Calculated properties

| compound | case | theory | remark | result |
|---|---|---|---|---|
| H as an interstitial at the interface of SiO2 on Si(111), graded model | 1.95×10¹⁴ per cm² | DFT-r2SCAN | another sort of site lies lower; includes band bending; an idealized interface; this method failed its lab check | electron potential energy step due to the dopant, SiO₂ side minus Si side -0.56 eV |
| interfacial F_i in GeO₂/Ge(001) | sheet concentration of 1.55×10¹⁴ atoms/cm² | DFT-r2SCAN | a nearly equal site gives another shift; includes band bending; a lone dopant may differ; an idealized interface; this method failed its lab check | electron potential energy step due to the dopant, GeO₂ side minus Ge side 0.55 eV |